First-principles data

| formula | system | theory | remark | result |
|---|---|---|---|---|
| bare rutile GeO2(110) | ordered monolayer of the carboxylic acid C5H10O2 (R-COOH → RCOO* + H*, R = butyl, H* on a surface anion), 3.74 molecules per nm², 2 per cell | rev-vdW-DF2 | not checked against measurements; sensitive to the slab's thickness | energy of reaction per attached molecule starting from the unfunctionalised substrate and the gas (negative if downhill) -2.18 eV; energy change per unit area on reaction of the gas with the uncoated surface (negative if energy is released) -8.1 eV/nm² |
| Ni(111) (clean surface) | ordered monolayer of C6H6O (R-OH → RO* + ½ H2, R = phenyl), coverage 3.21 molecules nm⁻², 1 per surface cell | optB88-vdW on rev-vdW-DF2 geometries | not checked against measurements | energy of reaction per attached molecule starting from the unfunctionalised substrate and the gas (negative if downhill) -0.84 eV |
| bare tetragonal SrTiO3(001), SrO-ended | ordered monolayer of the carboxylic acid C13H26O2 (R-COOH → RCOO* + H*, R = dodecyl, H* on a surface anion), 3.3 molecules per nm², 1 per cell | optB88-vdW on rev-vdW-DF2 geometries | not checked against measurements | energy of reaction per attached molecule starting from the unfunctionalised substrate and the gas (negative if downhill) -3.73 eV |
| bare wurtzite ZnO(10-10) | ordered monolayer of the carboxylic acid C12H22O2 (R-COOH → RCOO* + H*, R = undec-10-enyl, H* on a surface anion), 4.47 molecules per nm², 3 per cell | r2SCAN+rVV10 on rev-vdW-DF2 geometries | not checked against measurements | energy of reaction per attached molecule starting from the unfunctionalised substrate and the gas (negative if downhill) -2.94 eV |
| adsorbate-free monoclinic ZrO2(-111) surface | ordered monolayer of the alcohol C10H5F17O (R-OH → RO* + H*, R = 1H,1H,2H,2H-perfluorodecyl, H* on a surface anion), coverage 2.25 molecules nm⁻², 1 per surface cell | r2SCAN+rVV10 on rev-vdW-DF2 geometries | not checked against measurements | energy of reaction per attached molecule starting from the unfunctionalised substrate and the gas (negative if downhill) -2.50 eV |
| Pt(111) (clean surface) | ordered monolayer of the amine C10H6F17N (R-NH2 → RNH2*, R = 1H,1H,2H,2H-perfluorodecyl), coverage 2.5 molecules nm⁻², 1 per surface cell | r2SCAN+rVV10 on rev-vdW-DF2 geometries | not checked against measurements | energy of reaction per attached molecule starting from the unfunctionalised substrate and the gas (negative if downhill) -2.37 eV; substrate work function before coating 5.84 eV |
| bare (110) surface of NiAl | ordered monolayer of the thiol C12H23F3S (R-SH → RS* + ½ H2, R = 12,12,12-trifluorododecyl), coverage 4.33 molecules nm⁻², 1 per surface cell | rev-vdW-DF2 | not checked against measurements | energy of reaction per attached molecule starting from the unfunctionalised substrate and the gas (negative if downhill) -2.12 eV; energy change per unit area on reaction of the gas with the uncoated surface (negative if energy is released) -9.2 eV/nm²; substrate work function before coating 4.95 eV |
| bare RuAl(110) | ordered monolayer of the phosphonic acid C8H19O3P (R-PO(OH)2 → RPO3H* + ½ H2, R = octyl), 3.99 molecules per nm², 1 per cell | r2SCAN+rVV10 on rev-vdW-DF2 geometries | not checked against measurements; r2SCAN+rVV10's magnetism here may be an artefact | energy of reaction per attached molecule starting from the unfunctionalised substrate and the gas (negative if downhill) -2.65 eV; substrate work function before coating 4.80 eV |
| Rh(111) (clean surface) | ordered monolayer of the thiol C2H6S (R-SH → RS* + ½ H2, R = ethyl), coverage 4.6 molecules nm⁻², 2 per surface cell | rev-vdW-DF2 | not checked against measurements | energy of reaction per attached molecule starting from the unfunctionalised substrate and the gas (negative if downhill) -2.02 eV; energy change per unit area on reaction of the gas with the uncoated surface (negative if energy is released) -9.3 eV/nm²; substrate work function before coating 5.46 eV |
| Ag(111) (clean surface) | ordered monolayer of the amine C8H19N (R-NH2 → RNH2*, R = octyl), coverage 5.56 molecules nm⁻², 2 per surface cell | rev-vdW-DF2 | not checked against measurements; not every molecule is bonded to the surface | energy of reaction per attached molecule starting from the unfunctionalised substrate and the gas (negative if downhill) -1.14 eV; energy change per unit area on reaction of the gas with the uncoated surface (negative if energy is released) -6.3 eV/nm² |
| bare CoSi2(111), ending in a Si-Co-Si trilayer | ordered monolayer of the carboxylic acid C13H26O2 (R-COOH → RCOO* + ½ H2, R = dodecyl), coverage 3.28 molecules nm⁻², 2 per surface cell | optB88-vdW on rev-vdW-DF2 geometries | not checked against measurements | energy of reaction per attached molecule starting from the unfunctionalised substrate and the gas (negative if downhill) -2.24 eV |
| clean α-Al2O3(0001) surface | ordered monolayer of the phosphonic acid C7H9O3P (R-PO(OH)2 → RPO3H* + H*, R = benzyl, H* on a surface anion), coverage 5.11 molecules nm⁻², 2 per surface cell | r2SCAN+rVV10 on rev-vdW-DF2 geometries | not checked against measurements; protons moved, so the layer isn't quite the equation's product; the molecules pull a cation off the surface, and may etch it | energy of reaction per attached molecule starting from the unfunctionalised substrate and the gas (negative if downhill) -3.73 eV |
| Ta(110) (clean surface) | ordered monolayer of the alcohol C10H5F17O (R-OH → RO* + ½ H2, R = 1H,1H,2H,2H-perfluorodecyl), coverage 2.61 molecules nm⁻², 1 per surface cell | optB88-vdW on rev-vdW-DF2 geometries | not checked against measurements | energy of reaction per attached molecule starting from the unfunctionalised substrate and the gas (negative if downhill) -3.36 eV |
| m-HfO2(-111) (hydroxylated, terminal OH 2.3/nm², bridging OH 2.3/nm²) | ordered monolayer of the aminosilane C16H37NSi (O-H* + R-SiMe2(NMe2) → O-SiMe2R* + HNMe2, R = dodecyl), coverage 2.29 molecules nm⁻², 1 per surface cell | BEEF-vdW on rev-vdW-DF2 geometries | not checked against measurements | energy of reaction per attached molecule starting from the unfunctionalised substrate and the gas (negative if downhill) -1.62 eV |
| Al(111) (clean surface) | ordered monolayer of the amine C4H11N (R-NH2 → RNH2*, R = butyl), coverage 3.63 molecules nm⁻², 1 per surface cell | r2SCAN+rVV10 on rev-vdW-DF2 geometries | not checked against measurements; a thicker slab binds a little more weakly | energy of reaction per attached molecule starting from the unfunctionalised substrate and the gas (negative if downhill) -0.99 eV |
| bare (10-10) surface of GaN | ordered monolayer of the sulfonic acid C8H18O3S (R-SO3H → RSO3* + H*, R = octyl, H* on a surface anion), coverage 2.43 molecules nm⁻², 2 per surface cell | BEEF-vdW on rev-vdW-DF2 geometries | not checked against measurements | energy of reaction per attached molecule starting from the unfunctionalised substrate and the gas (negative if downhill) -4.00 eV |